tetragonal Pd₂SiS₄ in P4/nmm / r2SCAN+rVV10 / energy of formation: -0.5 eV per atom
orthorhombic La₃Pt₂Sn₃ in Cmcm / r2SCAN / energy of formation: -1.0 eV per atom
rhombohedral Ac₃SbTe₃ in R3c / r2SCAN+rVV10 / energy of formation: -1.8 eV per atom
triclinic Si₃P₅H₇ in P1 / r2SCAN / energy of formation: -0.1 eV per atom